- adsorbate-free W(100), one impact of a neutral 15 eV He atom, incident along the normal, on a line that passes 0.70 Å from W at the top and 1.57 Å from W 1.5 Å below the top, slab at 0 K: r2SCAN molecular dynamics (remark: not checked against measurements; one trajectory, not a mean) kinetic energy of the scattered He 14.39 eV, He energy retention on reflection 95.9 %, polar exit angle θf of scattered He, measured from the normal 68 °, angle between the incident and final velocities of the scattered He 112 °